Within DD-r²SCAN, the tin-oxygen pair (Sn(In)–O(i)) in monoclinic InGaZnO4 (space group P2/m, monoclinic) (cation-ordered structure, In site coordinated by 6 O, average distance 2.19 Å, total magnetic moment 1 μB for q = 0 and 0 μB for q = -1) (remark: one charge is never the lowest (negative U); it has rearranged away from the named sites; the pair isn't bound at some charges; such values missed their lab check) is found to have a vertical excitation energy from the defect level to the CBM, initial charge state -1 of 2.41 eV and a vertical emission energy for radiative capture of a hole by the defect in charge state -1 of 1.68 eV. Within DFT (r2SCAN), the tin-nitrogen pair (Sn(Si)–N(i)) in diamond cubic Si (space group Fd-3m, cubic) (total magnetization (μB): 1 for q = 0, 0 for q = -1, metastable minimum for q = 0) (remark: such energies were too low in their lab check) is found to have a vertical excitation energy from the defect level to the CBM, initial charge state -1 of 0.19 eV and a vertical emission energy for radiative capture of a hole by the defect in charge state -1 of 0.58 eV.